DFT results

TiAuIn2 (#123) by DFT-HSE06 -> Debye temperature from elastic constants 254.4 K
CsTlCu2Br2Cl2 (#5) by DFT-HSE06 (remark: doubtful: it relaxed to a cell whose proportions differ from the given one's by over 8%) -> volume per atom 35.6 Å³/atom
Hf3Te2 (#139), +4.5% axial strain in the [100] direction by rVV10 (remark: without LO-TO splitting) -> highest-frequency Γ mode without LO–TO splitting 166 cm^-1
ZrPt2Se3Te3 (#156) by r2SCAN+D3(BJ) (remark: without LO-TO splitting) -> highest-frequency Γ mode without LO–TO splitting 239 cm^-1